First-principles data

Crystal; Space group; Case; Method; Remark; Result
AgInSb; Ima2; -; LDA; -; energy of formation 0.03 eV per atom
Cd4S3SeTe2Zn2; C2; -4.5% biaxial strain in the (001) plane; revPBE0; -; lowest optical phonon at the zone centre (negative if imaginary) 34.80 cm⁻¹
TlHfS2Cl; P21/m; +3% uniaxial strain along [010], other dimensions held; PBEsol; -; lowest optical phonon at the zone centre (negative if imaginary) 25.59 cm⁻¹
SSe2Sr3; P-3m1; -0.5% uniaxial strain along [1-100]; LAK; -; volume 30.3 Å³ per atom
B2LuRh3; P6/mmm; -; PBEsol; -; calculated band gap 0.00 eV
NbSe; P6_3/mmc; -; PBEsol; -; lowest optical phonon at the zone centre (negative if imaginary) 137.9 cm⁻¹
ordered GaP0.5As0.25Sb0.25; Pmm2; -; PET-MAD-S 1.6+D3(BJ) (machine-learned potential); -; energy of formation -0.38 eV per atom
GeLu3S2; P-3m1; -; PBEsol; -; volume 20.2 Å³ per atom
ordered In0.5Al0.5P; I-42d; -3% biaxial strain in the (001) plane; HISS+SOC; -; volume 21.8 Å³ per atom
CrRbS2; R3m; -; MS-PBEl; -; "hole mass (harmonic mean over directions) 3.069 m_e; largest spin moment on one atom 3.056 μB"
TeZr2; P6_3/mmc; on the lattice of Zr2Se; PET-OMat-S (machine-learned potential); without LO-TO splitting; top optical phonon 286 cm⁻¹
Au2GaSrZn; I-4m2; -; PET-OMat-S (machine-learned potential); -; lowest optical phonon at the zone centre (negative if imaginary) 47.33 cm⁻¹